Rb₄Sn₃GeSb₂Bi₂ (Cm) by PBEsol -> D_calc 5.258 g cm⁻³, average nearest-neighbor distance 3.133 Å, unit-cell edge length a 27.98 Å, unit-cell edge length b 4.417 Å, c-axis lattice parameter 7.606 Å, β angle of the conventional unit cell 105.7 deg
Sc₄RuIr₃ (I4/mmm) by PET-OMat-S (machine-learned potential) -> compression modulus 161 GPa